Computed values

Q: What does r2SCAN+rVV10//rev-vdW-DF2 give for the reaction Rh(cyclo[CCHCHCHCH])(CH2CHCHCH2)* → Rh(CH2CHCHCH2)* + cyclo[CCHCHCHCH]* on Rh(100) (remark: this method puts whole depositions too far uphill; an adsorbate's ring lies on the surface, and has nearly left its metal)?
A: The reaction energy (each species adsorbed separately) is 0.73 eV.